Calculated properties

r2SCAN gives AlSb (aluminium antimonide) (space group F-43m) an energy of formation of -0.27 eV/atom. When it is measured, the formation enthalpy is -50.2 kJ/mol.
r²SCAN+rVV10 gives Tl2W3Te7I6 (20-21) (space group P31m) a surface energy of 0.16 J/m2.
r²SCAN, from the optical spectrum predicts that Cs2Au2Cd (space group Immm) has a plasma energy of the free electrons of 4.03 eV.
HSE06 gives Ni4Ta2O9 (space group P-3c1) a computed band gap of 4.64 eV.
r²SCAN+rVV10 gives Cd4SiAs4 (space group I4_1/amd) a density of 5.99 g/cm³, an energy above competing phases of 140 meV/atom and a cohesive energy of 2.52 eV/atom.
phonons at Γ and the response to a field (r²SCAN+rVV10) predicts that NaAlSbAs3 (space group Pnma) (temperature: 600, bands: hse06, carriers: electrons, doping: 19) has a static permittivity, as AMSET was given it of 16.8 and a polar phonon's effective energy of 16 meV.
r²SCAN+U predicts that W2O3 (tungsten sesquioxide) (space group R-3c) has a largest atomic moment of 1.28 μB and a magnetisation of 0.00 T.
r²SCAN+rVV10 predicts that InGa3S5 (space group P2_1) has a density of 3.89 g/cm³, an energy above competing phases of 55 meV/atom and a cohesive energy of 3.73 eV/atom.